Task: estimate the harmonic transition-state theory on RPBE//rev-vdW-DF2 result for the CH3C(C)CHCCH3 + O → CH3C(C)CHCCH2 + OH reaction with all species adsorbed on Ru(0001).
Answer: log10 of the forward rate constant in s⁻¹ (200 °C, per site at unit coverages) -0.9, log10 of the forward rate constant in s⁻¹ (300 °C, per site at unit coverages) 1.6, log10 of the forward rate constant in s⁻¹ (400 °C, per site at unit coverages) 3.3 and log10 of the backward rate constant in s⁻¹ (300 °C, per site at unit coverages) 5.1

Q: What does harmonic transition-state theory on rev-vdW-DF2 give for the reaction WOCl3* → WCl3* + O* on W(110) (remark: this method missed its lab check on barriers; the saddle has no imaginary mode on a rigid slab; further bonds break past the saddle)?
A: The log10 of the forward rate constant in s⁻¹ (200 °C) is 6.4, the log10 of the forward rate constant in s⁻¹ (300 °C) is 7.5, the log10 of the forward rate constant in s⁻¹ (400 °C) is 8.3 and the log10 of the backward rate constant in s⁻¹ (300 °C, per site at unit coverages) is 4.0.